First-principles data

Formula; System; Theory; Migration barrier (in all three dimensions) [eV]
ordered zinc-blende Si0.5Ge0.5; migration of the platinum interstitial, neutral; RPA+ on r2SCAN's orbitals; 0.53